First-principles data

We ran LDA on the (100) surface of RuNiGe2 (Pmn21) (4.7 Å film) and found that its E_vac − EF is 4.93 eV.

We ran PW91 on NbHf₅C₆ (0 1 0) (#12) (14.7 Å film) and found that its E_vac − EF is 2.97 eV.

When B20 AlPt (0 0 1) (7.4 Å film) is calculated with PBE, the E_vac − EF is 4.54 eV.

When PtCoGeSi (1 0 0) (#31) (5.2 Å film) is calculated with PBEsol, the E_vac − EF is 4.82 eV.

We ran LDA on an atomically thin sheet of MoPBr (#186) (2 layers) (remark: doubtful) and found that its E_vac − EF is 3.58 eV.

We ran PBEsol on In₂ScYN₄ (0 1 0) (#12) (8.3 Å film) and found that its E_vac − EF is 3.88 eV.

When ordered Hf₀.₅Ti₀.₅N (1 1 0) (#123) (8.7 Å film) is calculated with r²SCAN, the E_vac − EF is 2.08 eV.

We ran WC on Ti₂ZrN₃ (101̄0) (#164) (10.6 Å film) and found that its E_vac − EF is 3.98 eV.

We ran PBEsol on Si₂As₂O (0 1 0) (#36) (9.5 Å film) and found that its E_vac − EF is 4.81 eV.

We ran PBE on the (100) surface of Ta2Nb3N5 (C2) (10.3 Å film) and found that its E_vac − EF is 3.24 eV.

When an atomically thin sheet of Bi2Te3-type In₂Te₃ (3 layers) is calculated with PBE, the E_vac − EF is 5.15 eV.

We ran r²SCAN on Cu₅Ni (0 1 0) (#12) (3.8 Å film) and found that its E_vac − EF is 4.61 eV.

We ran RPBE on a (111)-oriented film of Ir (about 11 Å thick, with Rh for the outermost Ir) and found that its E_vac − EF is 4.94 eV.

We ran LDA on NiPdSi₂ (1 1 0) (#25) (9.1 Å film) and found that its E_vac − EF is 4.99 eV.

We ran PBEsol on the (001) surface of Cu5Zn2 (C2/m) (11.6 Å film) and found that its E_vac − EF is 4.61 eV.

We ran PBE on Sc₄YN₅ (1 0 0) (#12) (4.7 Å film) and found that its E_vac − EF is 3.81 eV.